First-principles data

## Li2PbRuCl8 (space group P-1, No. 2)
r2SCAN+rVV10 results
electron density of states mass: 8.1 m_e
effective density of conduction states at 300 K: 5.7e+20 per cm³
distance to the next conduction band of its spin: 0.14 eV
hole mass: 4.4 m_e
hole density of states mass: 7.5 m_e
effective density of valence states at 300 K: 5.1e+20 per cm³

## ScHf4Ti (space group C2, No. 5)
DFT-r2SCAN results
plasma frequency: 2.86 eV
rms Fermi velocity: 3.27 ×10⁵ m/s
resistivity times mean free path: 20.6 ×10⁻¹⁶ Ω m²
lowest plasma frequency: 2.46 eV
highest plasma frequency: 3.07 eV
resistivity times mean free path along best axis: 19.2 ×10⁻¹⁶ Ω m²

## Ti6Ga2C (space group Fm-3m, No. 225)
DFT-r2SCAN results
energy of formation: -0.5 eV/atom

## LaNiO3 (space group P4/mbm, No. 127)
r2SCAN+U results
calculated band gap: 0.0 eV
observed: LaNiO3 (phase not stated): band gap = 0 eV (metallic, no gap)

## La2NiAgZn (space group P2_1/m, No. 11)
DFT-r2SCAN results
interband ε2 (3 eV): 11
interband ε2 (5 eV): 5.3

## Cs3CaV2O8 (space group C2/m, No. 12)
DFT-HSE06 results
sizes of the largest moments within atomic spheres (O): 0.25 μB

## ScAlSi (space group Pnma, No. 62)
DFT-r2SCAN results
permittivity at 633 nm (ε1): 0.89
permittivity at 633 nm (ε2): 22

## Sn4Se3S (space group Pmn2_1, No. 31)
r2SCAN+rVV10 shifted to the HSE06 gap results
calculated onset above band gap: 0.00 eV
onset of direct absorption at 10 per μm: 1.00 eV
direct absorption at 589 nm: 58 per μm
efficiency of an ideal solar cell 0.5 μm thick by direct absorption: 20.8 %